Computed values

Sn2SiGe2 in C2/m, (010) surface, 7.6 Å film
functional: PBEsol
surface formation energy: 0.62 J m⁻²

GaAlN2 in Pca21, (100) surface, 8.2 Å film
functional: PBEsol
surface formation energy: 2.03 J m⁻²

Mg-Ru-In compound Mg2RuIn in P6_3/mmc, (0001) surface plane, 4.2 Å slab
functional: PBEsol
surface formation energy: 1.06 J m⁻²

hafnium zirconium gold antimonide (Hf3Zr3AuSb2) in P-62m, (10-10) surface plane, 13.3 Å slab
functional: PBEsol
surface formation energy: 1.86 J m⁻²